Simulation summary

ThIrSb3 [#57], (100) surface
functional: r2SCAN
E_surf: 0.76 J m-2

PaTa2B3O12 [#15], (101) surface
functional: r2SCAN
E_surf: 0.75 J m-2

Ag3In8Ga [#5], (11-1) surface
functional: r2SCAN
E_surf: 0.58 J m-2

Zr3TiTa16N24 [C2/m], (001) surface
functional: r2SCAN
E_surf: 2.32 J m-2